DFT results

Task: estimate the r2SCAN result for wurtzite AlN with Zn on 16.7% of the cation sites and Si on 16.7% of the cation sites ((0001) film at 0% biaxial strain, one quasi-random Al32Zn8Si8N48 cell, single domain) (remark: not checked against measurements).
Answer: piezoelectric constant e33 1.14 C/m², piezoelectric constant e31 -0.50 C/m², piezoelectric constant e15 -0.29 C/m² and piezoelectric constant e31,f of a clamped film -0.80 C/m²

Q: What does r2SCAN give for Cd-doped polar orthorhombic HfO<sub>2</sub> (Pca2₁) with Cd on 9.38% of cation sites and charge-compensating vacancies on 4.69% of O sites (zero stress, single Hf<sub>29</sub>Cd<sub>3</sub>O<sub>61</sub> SQS, single domain, axis 1 ∥ long axis, axis 3 ∥ P (fluorite reference)) (remark: not checked against measurements)?
A: The piezoelectric constant e33 is -0.98 C/m², the piezoelectric constant e31 is -0.10 C/m², the piezoelectric constant e32 is -1.55 C/m², the piezoelectric constant e15 is 0.53 C/m² and the piezoelectric constant e24 is 0.69 C/m².

Q: What does r2SCAN give for w-GaN:Gd with Gd at 8.33% of cation sites ((0001) thin film under +3% biaxial strain, one quasirandom Ga<sub>44</sub>Gd<sub>4</sub>N<sub>48</sub> supercell, monodomain state) (remark: not checked against measurements)?
A: The piezoelectric constant e33 is 1.40 C/m², the piezoelectric constant e31 is -0.19 C/m², the piezoelectric constant e15 is -0.11 C/m² and the piezoelectric constant e31,f of a clamped film is -0.63 C/m².

Q: What does PBEsol give for polar orthorhombic HfO<sub>2</sub> (space group Pca2_1) with 6.25% of the cations replaced by V and 3.12% of the anions replaced by N (zero stress, single Hf<sub>30</sub>V<sub>2</sub>O<sub>62</sub>N<sub>2</sub> SQS, single domain, axis 1 ∥ long axis, axis 3 ∥ P (fluorite reference)) (remark: not checked against measurements)?
A: The piezoelectric constant e33 is -1.78 C/m², the piezoelectric constant e31 is -2.87 C/m², the piezoelectric constant e32 is -2.08 C/m², the piezoelectric constant e15 is -0.57 C/m² and the piezoelectric constant e24 is 0.55 C/m².

Task: estimate the LDA result for La-doped polar orthorhombic HfO<sub>2</sub> (Pca2₁) with La on 6.25% of cation sites and charge-compensating vacancies on 1.56% of O sites (biaxially strained (+2%) (111) film, one Hf<sub>30</sub>La<sub>2</sub>O<sub>63</sub> special quasi-random supercell, monodomain state, direction 1 the long axis and direction 3 the polar axis, with P measured from fluorite) (remark: not checked against measurements).
Answer: piezoelectric constant e33 -1.45 C/m², piezoelectric constant e31 -2.06 C/m², piezoelectric constant e32 -1.70 C/m², piezoelectric constant e15 -0.31 C/m² and piezoelectric constant e24 0.70 C/m²

Task: estimate the HSE06 result for cation-codoped polar orthorhombic HfO<sub>2</sub> containing La (3.12% of cation sites) and Nb (3.12% of cation sites) (zero stress, single Hf<sub>30</sub>LaNbO<sub>64</sub> SQS, single domain, axis 1 ∥ long axis, axis 3 ∥ P (fluorite reference)) (remark: not checked against measurements).
Answer: piezoelectric constant e33 -1.41 C/m², piezoelectric constant e31 -2.23 C/m², piezoelectric constant e32 -1.49 C/m², piezoelectric constant e15 -0.35 C/m² and piezoelectric constant e24 0.58 C/m²

Task: estimate the r2SCAN+rVV10 result for Ca-doped polar orthorhombic Hf<sub>0.5</sub>Zr<sub>0.5</sub>O<sub>2</sub> (Pca2₁) with Ca on 6.25% of cation sites and charge-compensating vacancies on 3.12% of O sites (biaxially strained (0%) (001) film, one Hf<sub>15</sub>Zr<sub>15</sub>Ca<sub>2</sub>O<sub>62</sub> special quasi-random supercell, monodomain state, direction 1 the long axis and direction 3 the polar axis, with P measured from fluorite) (remark: not checked against measurements).
Answer: piezoelectric constant e33 -1.20 C/m², piezoelectric constant e31 -0.91 C/m², piezoelectric constant e32 -1.56 C/m², piezoelectric constant e15 -0.14 C/m² and piezoelectric constant e24 0.60 C/m²

Q: What does PBEsol give for wurtzite AlN co-doped with Mg (8.33% of cation sites) and Ti (8.33% of cation sites) ((0001) thin film under -1% biaxial strain, one quasirandom Al<sub>40</sub>Mg<sub>4</sub>Ti<sub>4</sub>N<sub>48</sub> supercell, monodomain state) (remark: not checked against measurements)?
A: The piezoelectric constant e33 is 1.68 C/m², the piezoelectric constant e31 is -0.69 C/m², the piezoelectric constant e15 is -0.36 C/m² and the piezoelectric constant e31,f of a clamped film is -1.32 C/m².

Task: estimate the r2SCAN result for polar orthorhombic (Pca21) Hf0.5Zr0.5O2 with Si on 6.25% of the cation sites ((111) film at 0% biaxial strain, one quasi-random Hf15Zr15Si2O64 cell, single domain, axis 1 the long one and 3 along the polarization as counted from fluorite) (remark: not checked against measurements).
Answer: piezoelectric constant e33 -1.72 C/m², piezoelectric constant e31 -2.34 C/m², piezoelectric constant e32 -1.50 C/m², piezoelectric constant e15 -0.56 C/m² and piezoelectric constant e24 0.66 C/m²

Task: estimate the r2SCAN+rVV10 result for wurtzite AlN co-doped with Zn (33.3% of cation sites) and Ta (16.7% of cation sites) (stress-free, Al<sub>24</sub>Zn<sub>16</sub>Ta<sub>8</sub>N<sub>48</sub> SQS supercell, one configuration, monodomain) (remark: not checked against measurements; linear only in small strains).
Answer: piezoelectric constant e33 3.00 C/m², piezoelectric constant e31 0.41 C/m², piezoelectric constant e15 -0.20 C/m² and piezoelectric constant e31,f of a clamped film -1.05 C/m²

Q: What does r2SCAN give for wurtzite AlN with Ca on 8.33% of the cation sites and Ti on 8.33% of the cation sites ((0001) film at 0% biaxial strain, one quasi-random Al40Ca4Ti4N48 cell, single domain) (remark: not checked against measurements)?
A: The piezoelectric constant e33 is 1.62 C/m², the piezoelectric constant e31 is -0.52 C/m², the piezoelectric constant e15 is -0.30 C/m² and the piezoelectric constant e31,f of a clamped film is -1.15 C/m².

Q: What does r2SCAN+rVV10 give for wurtzite AlN co-doped with Zn (16.7% of cation sites) and Zr (16.7% of cation sites) ((0001) thin film under +3% biaxial strain, one quasirandom Al<sub>32</sub>Zn<sub>8</sub>Zr<sub>8</sub>N<sub>48</sub> supercell, monodomain state) (remark: not checked against measurements)?
A: The piezoelectric constant e33 is 2.92 C/m², the piezoelectric constant e31 is -0.47 C/m², the piezoelectric constant e15 is -0.12 C/m² and the piezoelectric constant e31,f of a clamped film is -2.12 C/m².

Task: estimate the r2SCAN+rVV10 result for polar orthorhombic (Pca21) ZrO2 with Sb on 12.5% of the cation sites and compensating vacancies on 3.12% of the O sites (stress-free, one quasi-random Zr28Sb4O62 cell, single domain, axis 1 the long one and 3 along the polarization as counted from fluorite) (remark: not checked against measurements; functionals disagree widely).
Answer: piezoelectric constant e33 -2.39 C/m²

Task: estimate the PBEsol result for wurtzite AlN with Li on 2.08% of the cation sites and Hf on 4.17% of the cation sites (stress-free, one quasi-random Al45Hf2LiN48 cell, single domain) (remark: not checked against measurements).
Answer: piezoelectric constant e33 1.80 C/m², piezoelectric constant e31 -0.67 C/m², piezoelectric constant e15 -0.33 C/m² and piezoelectric constant e31,f of a clamped film -1.32 C/m²

Q: What does r2SCAN give for polar orthorhombic (Pca21) HfO2 with Sc on 6.25% of the cation sites and compensating vacancies on 1.56% of the O sites ((111) film at +3% biaxial strain, one quasi-random Hf30Sc2O63 cell, single domain, axis 1 the long one and 3 along the polarization as counted from fluorite) (remark: not checked against measurements; functionals disagree widely)?
A: The piezoelectric constant e33 is -3.15 C/m².

Q: What does r2SCAN give for w-Al<sub>0.75</sub>Sc<sub>0.25</sub>N:Ga with Ga at 16.7% of cation sites ((0001) thin film under +1% biaxial strain, one quasirandom Al<sub>28</sub>Sc<sub>12</sub>Ga<sub>8</sub>N<sub>48</sub> supercell, monodomain state) (remark: not checked against measurements)?
A: The piezoelectric constant e33 is 2.23 C/m², the piezoelectric constant e31 is -0.60 C/m², the piezoelectric constant e15 is -0.20 C/m² and the piezoelectric constant e31,f of a clamped film is -1.74 C/m².